Computed values

- KNa7GdGa5Ge6O24(BH4)2 (P1): r2SCAN formation energy -1.71 eV per atom
- Sn₅BiSe₆ (P1̄): rev-vdW-DF2 volume 27.3 Å³ per atom
- Cu₃AsSe₂ (P6̄m2): r2SCAN density 5.93 g/cm³, cohesive energy 3.37 eV/atom, states at Fermi level 0.371 per eV per atom
- Ta₁₅AuAg₁₆O₄₈(101̄1) surface (R3̄): r2SCAN (remark: may be polar) surface energy 1.11 J/m²
- Sn₄Pt₉Rh₁₅ (C2/m): r2SCAN volume 15.0 Å³ per atom
- Mo₂N(101) surface (I4₁/amd): r2SCAN surface energy 2.31 J/m²
- Nb6Hg2Zn (I4/mmm): PBEsol volume 17.8 Å³ per atom
- Ca₇N₁₀ (C2/m): r2SCAN formation energy -0.72 eV per atom
- OsGa2 (Fddd): HSE06 magnetic moment 0.00 μB per atom
- MgZn(CN2)2 (I212121): HSE06 computed band gap 5.14 eV
- Ho2MgGeO6 (P21/c): HSE06, of the electrons alone, at long wavelengths birefringence 0.035, refractive index 1.938
- Co₃HfB₂(112̄1) surface (P6/mmm), NM calculation: r2SCAN surface energy 2.93 J/m²